Q: What does DFT (r2SCAN) give for hexagonal InNi5 (space group P-62m, no. 189)?
A: The magnetization M is 0.37 μ_B/atom.

Q: What does v2-sregTM give for Mn3B4 (space group Immm)?
A: The magnetization M is 0.88 μ_B/atom.